## K₃ZrSe₃ (space group C2/m)
r2SCAN+rVV10 results
electrons per atom (filled shells, K 3p): 6.0
band centre from the valence band top (filled shells, K 3p): -15.48 eV
electrons per atom (filled shells, Zr 4d): 3.0
electrons per atom (filled shells, Se 4p): 5.0
band centre from the valence band top (filled shells, Se 4p): -3.41 eV

## V₃TeI₄Cl₃ (space group Cm)
r2SCAN+U+rVV10 results
electrons per atom (filled shells, V 3d): 3.6
band centre from the valence band top (filled shells, V 3d): -1.91 eV
electrons per atom (filled shells, Te 5s): 1.9
band centre from the valence band top (filled shells, Te 5s): -10.69 eV
electrons per atom (filled shells, Te 5p): 4.3
band centre from the valence band top (filled shells, Te 5p): -2.12 eV

## TmNi₂B₂C (space group I4/mmm)
r2SCAN results
electrons per atom (filled shells, Tm 5d): 2.0
band centre from the Fermi level (filled shells, Tm 5d): -4.31 eV
electrons per atom (filled shells, Ni 3d): 8.7
band centre from the Fermi level (filled shells, Ni 3d): -2.68 eV
electrons per atom (filled shells, B 2p): 2.6
band centre from the Fermi level (filled shells, B 2p): -5.04 eV

## ScNiPd (space group C2/m)
r2SCAN results
electrons per atom (filled shells, Sc 3d): 1.9
band centre from the Fermi level (filled shells, Sc 3d): -2.55 eV
electrons per atom (filled shells, Ni 3d): 8.9
band centre from the Fermi level (filled shells, Ni 3d): -1.66 eV
electrons per atom (filled shells, Pd 4d): 9.3
band centre from the Fermi level (filled shells, Pd 4d): -3.63 eV

## Sc₆Rh₂Sn (space group Immm)
r2SCAN results
electrons per atom (filled shells, Sn 5p): 3.4
band centre from the Fermi level (filled shells, Sn 5p): -2.68 eV

## CeAgPa2O8 (space group F222)
r2SCAN results
electrons per atom (filled shells, Ag 4d): 9.4
band centre from the valence band top (filled shells, Ag 4d): -2.87 eV
electrons per atom (filled shells, Ce 5d): 1.3
band centre from the valence band top (filled shells, Ce 5d): -3.82 eV
electrons per atom (filled shells, Ce 4f): 0.9
band centre from the valence band top (filled shells, Ce 4f): -2.15 eV

## YPt₇Sn₂P₂ (space group I4/mmm)
r2SCAN results
electrons per atom (filled shells, Sn 5p): 2.4
band centre from the Fermi level (filled shells, Sn 5p): -3.15 eV
electrons per atom (filled shells, P 3p): 3.4
band centre from the Fermi level (filled shells, P 3p): -5.15 eV

## C₅H₆OS (space group P2₁/c)
r2SCAN+rVV10 results
electrons per atom (filled shells, C 2p): 2.8
band centre from the valence band top (filled shells, C 2p): -5.05 eV
electrons per atom (filled shells, H 1s): 0.6
band centre from the valence band top (filled shells, H 1s): -5.96 eV
electrons per atom (filled shells, O 2p): 4.1
band centre from the valence band top (filled shells, O 2p): -5.11 eV

## Sc6C2AsSe3 (space group C2/m)
r2SCAN results
electrons per atom (filled shells, Sc 3d): 1.8
band centre from the Fermi level (filled shells, Sc 3d): -3.19 eV
electrons per atom (filled shells, C 2p): 3.6
band centre from the Fermi level (filled shells, C 2p): -2.35 eV
electrons per atom (filled shells, As 4s): 1.5
band centre from the Fermi level (filled shells, As 4s): -11.41 eV

## vacancy-ordered double perovskite Cs₂TeBr₆
r2SCAN+rVV10 results
electrons per atom (filled shells, Cs 5p): 6.0
band centre from the valence band top (filled shells, Cs 5p): -6.95 eV
electrons per atom (filled shells, Te 5s): 2.0
band centre from the valence band top (filled shells, Te 5s): -10.84 eV
electrons per atom (filled shells, Te 5p): 2.9
electrons per atom (filled shells, Br 4p): 5.4

## Ba₂Zn₁₅In₂ (space group R3̄m)
r2SCAN results
electrons per atom (filled shells, In 5p): 3.3
band centre from the Fermi level (filled shells, In 5p): -3.64 eV

## MnFe₂AlC (space group C2/m)
r2SCAN results
electrons per atom (filled shells, C 2p): 3.6
band centre from the Fermi level (filled shells, C 2p): -5.26 eV